Formula & System & Functional & Remark & Result \\
\hline
gaseous MoCl2(CO)2 & name: dicarbonyldichloromolybdenum & CCSD(T)//ωB97X-D3(BJ) & not checked against measurements & vertical ionization energy 8.66 eV; adiabatic ionization energy 8.34 eV; vertical electron affinity 2.50 eV; adiabatic electron affinity 2.97 eV; anion vertical detachment energy 3.33 eV \\
gaseous SiH3(OH) & name: silanol & r2SCAN-D4//ωB97X-D3(BJ) & not checked against measurements & vertical ionization energy 11.07 eV; adiabatic ionization energy 10.59 eV \\
gaseous Sb(CF3)2 & name: bis(trifluoromethyl)antimony & B2GP-PLYP-D3(BJ)//ωB97X-D3(BJ) & not checked against measurements & vertical ionization energy 9.40 eV; adiabatic ionization energy (the cation is rearranged) 8.57 eV; vertical electron affinity 2.25 eV; adiabatic electron affinity 2.42 eV; anion vertical detachment energy 2.56 eV \\
gaseous Nb(NtBu)F3 & name: (tert-butylimido)trifluoroniobium & PBE0-D3(BJ)//ωB97X-D3(BJ) & not checked against measurements & vertical ionization energy 9.85 eV; adiabatic ionization energy 9.21 eV; adiabatic electron affinity 0.78 eV; anion vertical detachment energy 1.91 eV \\
gaseous AuCl3 & name: gold trichloride & PBE0-D3(BJ)//ωB97X-D3(BJ) & not checked against measurements; an electronic state is unsure & vertical ionization energy 10.69 eV \\
gaseous MoCl3(NMe2) & name: trichloro(dimethylamido)molybdenum & r2SCAN-D4//ωB97X-D3(BJ) & not checked against measurements & vertical ionization energy 7.48 eV; adiabatic ionization energy 7.25 eV; vertical electron affinity 1.00 eV; adiabatic electron affinity 1.94 eV; anion vertical detachment energy 2.74 eV \\
gaseous PbF3 & name: lead trifluoride & r2SCAN-D4//ωB97X-D3(BJ) & not checked against measurements & vertical ionization energy 11.68 eV; adiabatic ionization energy 10.96 eV; vertical electron affinity 4.20 eV; adiabatic electron affinity 4.77 eV; anion vertical detachment energy 5.01 eV \\
gaseous GeH3(iBu) & name: isobutylgermane & ωB97M-V//ωB97X-D3(BJ) & not checked against measurements & vertical ionization energy 10.28 eV; adiabatic ionization energy 9.22 eV \\
gaseous GeCl2(NH2)2 & name: diaminodichlorogermane & r2SCAN-D4//ωB97X-D3(BJ) & not checked against measurements & vertical ionization energy 9.82 eV; adiabatic ionization energy 9.10 eV; adiabatic electron affinity 1.09 eV; anion vertical detachment energy 2.69 eV \\
gaseous FeH(CO)4 & name: tetracarbonylhydridoiron & PBE0-D3(BJ)//ωB97X-D3(BJ) & not checked against measurements & vertical ionization energy 8.39 eV; adiabatic ionization energy 8.10 eV \\
gaseous Fe(dmbd)(CO)2 & name: dicarbonyl(2,3-dimethylbutadiene)iron & PBE0-D3(BJ)//ωB97X-D3(BJ) & not checked against measurements; a ground state's spin is unsure & vertical ionization energy 7.29 eV; adiabatic ionization energy 6.53 eV; vertical electron affinity 1.11 eV; adiabatic electron affinity 1.59 eV \\
gaseous IrF5 & name: iridium pentafluoride & B2GP-PLYP-D3(BJ)//ωB97X-D3(BJ) & not checked against measurements; includes a large, rough spin-orbit shift & vertical ionization energy 12.15 eV; adiabatic ionization energy 11.95 eV \\
gaseous TiF2(NMe2) & name: (dimethylamido)difluorotitanium & ωB97M-V//ωB97X-D3(BJ) & not checked against measurements & vertical ionization energy 7.82 eV; adiabatic ionization energy 7.59 eV; vertical electron affinity 0.35 eV \\
gaseous CF3I & name: trifluoroiodomethane & B2GP-PLYP-D3(BJ)//ωB97X-D3(BJ) & - & vertical ionization energy 10.44 eV; adiabatic ionization energy 10.15 eV \\
gaseous IrOI2 & name: diiodooxoiridium & r2SCAN-D4//ωB97X-D3(BJ) & not checked against measurements & vertical ionization energy 8.57 eV; adiabatic electron affinity 2.71 eV \\
gaseous CoMe(CO)2 & name: dicarbonyl(methyl)cobalt & ωB97M-V//ωB97X-D3(BJ) & not checked against measurements; spin-contaminated & vertical ionization energy 8.17 eV; vertical electron affinity 0.78 eV; anion vertical detachment energy 1.39 eV \\
gaseous Ir(OAc)2 & name: bis(acetato)iridium & B2GP-PLYP-D3(BJ)//ωB97X-D3(BJ) & not checked against measurements; an electronic state is unsure & vertical ionization energy 8.22 eV \\
gaseous MoFCl5 & name: pentachlorofluoromolybdenum & B2GP-PLYP-D3(BJ)//ωB97X-D3(BJ) & not checked against measurements; spin-contaminated & vertical ionization energy 11.21 eV \\
gaseous WO2Me & name: methyldioxotungsten & CCSD(T)//ωB97X-D3(BJ) & not checked against measurements & vertical ionization energy 8.98 eV; adiabatic ionization energy 8.51 eV; vertical electron affinity 1.74 eV; adiabatic electron affinity 2.00 eV; anion vertical detachment energy 2.20 eV \\
gaseous Al2Cl6 & name: aluminium trichloride dimer & B2GP-PLYP-D3(BJ)//ωB97X-D3(BJ) & - & vertical ionization energy 11.55 eV; adiabatic ionization energy 10.92 eV \\
gaseous SeH(SH) & name: hydrido(sulfanyl)selenium & PBE0-D3(BJ)//ωB97X-D3(BJ) & not checked against measurements & vertical ionization energy 9.51 eV; adiabatic ionization energy 8.67 eV; adiabatic electron affinity 0.95 eV; anion vertical detachment energy 2.24 eV \\
gaseous ScOCl & name: chlorooxoscandium & PBE0-D3(BJ)//ωB97X-D3(BJ) & not checked against measurements & vertical ionization energy 9.99 eV; adiabatic ionization energy 9.50 eV; vertical electron affinity 1.29 eV; adiabatic electron affinity 1.38 eV; anion vertical detachment energy 1.46 eV \\
gaseous BBr2I & name: dibromoiodoborane & ωB97M-V//ωB97X-D3(BJ) & - & vertical ionization energy 9.79 eV; adiabatic ionization energy 9.66 eV \\
gaseous Cu(NEt2) & name: (diethylamido)copper & B2GP-PLYP-D3(BJ)//ωB97X-D3(BJ) & not checked against measurements & vertical ionization energy 6.88 eV; adiabatic ionization energy 6.63 eV; vertical electron affinity 0.68 eV; adiabatic electron affinity 0.76 eV; anion vertical detachment energy 0.87 eV \\